formula & system & functional & remark & core-level N 1s binding energy (from the vacuum level of the adsorbate-free surface, calibrated to one measured line) [eV] & core-level N 1s binding-energy shift (relative to the substrate's own line) [eV] \\
\hline
β-Si$_{3}$N$_{4}$(0001) surface with 6.0 NH$_{2}$ and 6.0 NH groups per nm² & surface N atom (bonded to Si, and to Mo of the adsorbate; accepting an H bond from N; level with the adsorbate-free surface's top heavy atom) beside the adsorbed product of the step N-H* + MoCl5 → N-MoCl4* + HCl, adsorbed at an areal density of 0.67/nm² & PBEsol ΔSCF on r2SCAN+rVV10 geometries & its lab check passed, but had no case like this; the product may have lower forms & 401.24 & 0.69 \\